DFT results

crystal  case  theory  remark  result
TiN (100), bare  tricarbonyl(trimethylenemethane)ruthenium adsorbed on a full inhibitor layer of 1,3-dimethylimidazol-2-ylidene (bound by IMe → C5H7N2* + ½ H2; 3.4 per nm²), less one molecule per cell,, 1.78 nm² cell  transition-state theory on rev-vdW-DF2//r²SCAN+rVV10  not checked against measurements; with estimated vibrations  log10 of the rate constant of molecular desorption in s⁻¹ (150 °C) 12.4
dehydrated a-SiO2 (1.4 free OH nm⁻², strained and exposed Si)  reaction Mo(PhEt)2 → Mo(PhEt)* + PhEt (with further changes of bonds; Mo(PhEt)2 = bis(ethylbenzene)molybdenum), 1.45 nm² cell  rev-vdW-DF2//r²SCAN+rVV10  not checked against measurements; one patch of a glass that a learned potential made; other bonds change too; the slab has a lower form  reaction energy (from the separated reactants to the adsorbed products) -0.64 eV; reaction energy (from the separated reactants to the separated products) -0.06 eV; desorption energy of the gaseous product 0.58 eV
(-111) facet of monoclinic HfO2 bearing 2.3 terminal and 6.9 bridging chlorine atoms per square nanometer  reaction Cl* + Hf(OtBu)4 → OtBu* + HfCl(OtBu)3 (Hf(OtBu)4 = tetrakis(tert-butoxo)hafnium), 1.31 nm² cell  r²SCAN+rVV10  crowded by its periodic images; includes the strain of a crowded layer  Bader charge of the reacting Cl atom at the transition state -0.72 e; Bader charge of the reacting O atom at the transition state -1.20 e
clean (110) facet of W  reaction MoCl5 → MoCl5* (between the inhibitors) at a full inhibitor layer of C6H6 (bound by C6H6 → C6H5* + ½ H2; 2.7 per nm²), 1.48 nm² cell, gas at 10 Pa  transition-state theory on optB88-vdW//r²SCAN+rVV10  not checked against measurements; each molecule is taken to wait as the bound ion; from a constrained structure, not a true saddle; the adsorbed precursor is ionized, so this holds only at about one per cell; the inhibitors move aside, over an unknown barrier; the top may be a constrained point on the way into the layer; the top may be too high; with estimated vibrations  log10 of the rate constant of the reaction from the adsorbed state in s⁻¹ (400 °C) -1.2
clean (0001) facet of Ru  reaction Ru(tmm)(CO)3 → C7H5O3Ru* + H* (by C-H scission; Ru(tmm)(CO)3 = tricarbonyl(trimethylenemethane)ruthenium) at a full inhibitor layer of imidazole (bound by imidazole → C3H3N2* + ½ H2; 4.4 per nm²), 1.57 nm² cell  rev-vdW-DF2//r²SCAN+rVV10  not checked against measurements; the inhibitors move aside, over an unknown barrier  reaction energy (from the separated reactants to the adsorbed products) 0.03 eV
a-MoO3 surface (4.1 OH nm⁻²) representing the native oxide of molybdenum  HfCl4 adsorbed on a full inhibitor layer of pyridine (bound by pyridine → C5H4N* + H*; 2.0 per nm²), 1.46 nm² cell  transition-state theory on optB88-vdW//r²SCAN+rVV10  not checked against measurements; its electronic state is in doubt; one patch of a glass that a learned potential made; with estimated vibrations  Arrhenius activation energy of molecular desorption (250 °C) 2.06 eV; log10 of the rate constant of molecular desorption in s⁻¹ (150 °C) -6.7; log10 of the rate constant of molecular desorption in s⁻¹ (250 °C) -2.0; log10 of the rate constant of molecular desorption in s⁻¹ (350 °C) 1.2
clean (111) facet of Cu  reaction [C4H3S]* + Ru(tmm)(CO)3 → [C4H3S]Ru(tmm)(CO)2* + CO (Ru(tmm)(CO)3 = tricarbonyl(trimethylenemethane)ruthenium) at a full inhibitor layer of thiophene (bound by thiophene → C4H3S* + ½ H2; 4.7 per nm²), 1.48 nm² cell  rev-vdW-DF2//r²SCAN+rVV10  not checked against measurements; a higher saddle may lie on the way; from a constrained structure, not a true saddle; other bonds change too; the constraint may raise the top  transition-state energy (relative to the separated reactants) 1.88 eV; activation barrier (from the adsorbed state) 2.33 eV
disordered RuO2 layer on Ru(0001), with 3.8 OH per nm² (a model of ruthenium's native oxide)  reaction C2H3O2* + H2 → AcOH + H* at a full inhibitor layer of acetic acid (bound by AcOH + OH* → C2H3O2* + H2O; 3.8 per nm²), 1.57 nm² cell, gas at 10 Pa  transition-state theory on r²SCAN+rVV10  this method missed its lab check on layers' densities and losses; one patch of a glass that a learned potential made; the loss may only thin the layer  log10 of the net rate per site in s⁻¹, ignoring competing reactions (150 °C) -7.5; log10 of the net rate per site in s⁻¹, ignoring competing reactions (250 °C) -4.6; log10 of the net rate per site in s⁻¹, ignoring competing reactions (350 °C) -3.0; log10 of the net rate per site in s⁻¹, ignoring competing reactions (450 °C) -2.0